First-principles data

compound; symmetry; system; functional; remark; result
HfO2; Pca21; W on Hf's site, net spin 2 μB at charge 0 and 3 μB at charge -1; DD-r²SCAN; -; "mass-weighted atomic displacement between the relaxed 0 and -1 charge states 4.32 amu^½ Å; maximum displacement of any atom between the q = 0 and q = -1 geometries 0.30 angstrom"
rutile TiO2; P42/mnm; Tc on Ti's site, net spin 0 μB at charge +3 and 1 μB at charge +2; HSE06; depends on the cell's size; "mass-weighted atomic displacement between the relaxed +3 and +2 charge states 1.45 amu^½ Å; maximum displacement of any atom between the q = +3 and q = +2 geometries 0.10 angstrom"
β-gallium(III) oxide; -; bromine substitutional on oxygen (Br_O), on the O site with 3 Ga neighbours at a mean 1.91 Å, net spin 0 μB at charge +3 and 1 μB at charge +2; HISS; one charge is never the lowest (negative U); "mass-weighted atomic displacement between the relaxed +3 and +2 charge states 6.08 amu^½ Å; maximum displacement of any atom between the q = +3 and q = +2 geometries 0.70 angstrom"
C-type yttria; -; nickel substitutional on yttrium (Ni_Y), on the Y site with 6 O neighbours at a mean 2.28 Å, net spin 1 μB at charge -2 and 0 μB at charge -3, in a metastable form at charge -2; DD-r²SCAN; it has rearranged away from the named sites; "mass-weighted atomic displacement between the relaxed -2 and -3 charge states 3.88 amu^½ Å; maximum displacement of any atom between the q = -2 and q = -3 geometries 0.45 angstrom"
rock-salt magnesia; -; tin substitutional on magnesium (Sn_Mg), net spin 0 μB at charge +2 and 1 μB at charge +1; DD-r²SCAN; one charge is never the lowest (negative U); "mass-weighted atomic displacement between the relaxed +2 and +1 charge states 1.38 amu^½ Å; maximum displacement of any atom between the q = +2 and q = +1 geometries 0.13 angstrom"
zinc-blende GaAs; F-43m; Rh on Ga's site, net spin 0 μB at charge +2 and 1 μB at charge +1; r²SCAN; one charge would lose its carrier to a band; "mass-weighted atomic displacement between the relaxed +2 and +1 charge states 2.36 amu^½ Å; maximum displacement of any atom between the q = +2 and q = +1 geometries 0.10 angstrom"
α-quartz SiO2; P3221; C on O's site next to interstitial Cu, net spin 1 μB at charge +2 and 2 μB at charge +1; r²SCAN; "may be a broken-symmetry spin state; the spin is unsure"; "mass-weighted atomic displacement between the relaxed +2 and +1 charge states 6.87 amu^½ Å; maximum displacement of any atom between the q = +2 and q = +1 geometries 0.73 angstrom"
wurtzite BeO; P63mc; F on O's site, net spin 1 μB at charge 0 and 0 μB at charge -1; DD-r²SCAN; one charge is never the lowest (negative U); "mass-weighted atomic displacement between the relaxed 0 and -1 charge states 3.15 amu^½ Å; maximum displacement of any atom between the q = 0 and q = -1 geometries 0.55 angstrom"
HZO; Pc; oxygen divacancy (Vac_O–Vac_O), on the O site with 2 Hf + 2 Zr neighbours at a mean 2.19 Å and the O site with 2 Hf + 2 Zr neighbours at a mean 2.19 Å, net spin 1 μB at charge -1 and 0 μB at charge -2, in a metastable form at charge -2; r²SCAN; one charge is never the lowest (negative U); "mass-weighted atomic displacement between the relaxed -1 and -2 charge states 1.97 amu^½ Å; maximum displacement of any atom between the q = -1 and q = -2 geometries 0.12 angstrom"
α-Al2O3; R-3c; Hg on Al's site, net spin 0 μB at charge -1 and 1 μB at charge -2; r²SCAN; -; "mass-weighted atomic displacement between the relaxed -1 and -2 charge states 2.13 amu^½ Å; maximum displacement of any atom between the q = -1 and q = -2 geometries 0.12 angstrom"
wurtzite GaN; P63mc; Fe on Ga's site next to a vacancy of Ga, net spin 2 μB at charge 0 and 3 μB at charge -1; DD-r²SCAN; "the spin is unsure; may be a broken-symmetry spin state"; "mass-weighted atomic displacement between the relaxed 0 and -1 charge states 1.71 amu^½ Å; maximum displacement of any atom between the q = 0 and q = -1 geometries 0.12 angstrom"
diamond cubic silicon; Fd-3m; germanium–nitrogen defect pair (Ge_Si–N_i), net spin 1 μB at charge 0 and 0 μB at charge -1, in a metastable form at charge -1; DD-r²SCAN; -; "mass-weighted atomic displacement between the relaxed 0 and -1 charge states 2.43 amu^½ Å; maximum displacement of any atom between the q = 0 and q = -1 geometries 0.29 angstrom"
B3 aluminum arsenide; -; oxygen substitutional on arsenic (O_As), net spin 1 μB at charge 0 and 0 μB at charge -1; HISS; -; "mass-weighted atomic displacement between the relaxed 0 and -1 charge states 6.82 amu^½ Å; maximum displacement of any atom between the q = 0 and q = -1 geometries 0.75 angstrom"
β-Si3N4; P63/m; Mg on Si's site next to Ti on Si's site, net spin 1 μB at charge +1 and 0 μB at charge 0; HISS; -; "mass-weighted atomic displacement between the relaxed +1 and 0 charge states 1.20 amu^½ Å; maximum displacement of any atom between the q = +1 and q = 0 geometries 0.13 angstrom"
monoclinic zirconium dioxide; P2_1/c; palladium substitutional on zirconium (Pd_Zr), net spin 1 μB at charge -1 and 0 μB at charge -2, in a metastable form at charge -1; DD-r²SCAN; -; "mass-weighted atomic displacement between the relaxed -1 and -2 charge states 4.66 amu^½ Å; maximum displacement of any atom between the q = -1 and q = -2 geometries 0.38 angstrom"
3C-SiC; F-43m; Fe on Si's site, net spin 4 μB at charge 0 and 5 μB at charge -1; r²SCAN; -; "mass-weighted atomic displacement between the relaxed 0 and -1 charge states 0.72 amu^½ Å; maximum displacement of any atom between the q = 0 and q = -1 geometries 0.05 angstrom"